First-principles data

We ran HSE06 on lanthanum replacing hafnium in ferroelectric orthorhombic hafnium oxide (charge +2, spin 3/2, about C1 symmetry, nucleus: La with 8 O at 2.28 to 2.95 Å, part of the defect, 4.67 Å from the atom with the most spin) (remark: a lower, rearranged state exists; the ground state is unsure; the defect's images may have set the spin's place; the electron may be partly the host's own) and found that its net spin on the atom (in its Voronoi cell) is 0.043 electrons, its net s spin on the atom (in its PAW sphere) is 0.005 electrons, its net p spin on the atom (in its PAW sphere) is 0.028 electrons, its net d spin on the atom (in its PAW sphere) is 0.006 electrons and its net f spin on the atom (in its PAW sphere) is 0.007 electrons.
When vanadium replacing silicon complexed with a vacancy on the carbon sublattice in 4H-silicon carbide (space group P63mc, #186) (4H polytype, charge +1, spin 1, on the hexagonal site of C and the hexagonal site of Si, about C3v symmetry, nucleus: V with 3 C at 2.01 to 2.02 Å, part of the defect and with the most spin) is calculated with PBEsol on HSE06 geometries, the net spin on the atom (in its Voronoi cell) is 1.488 electrons.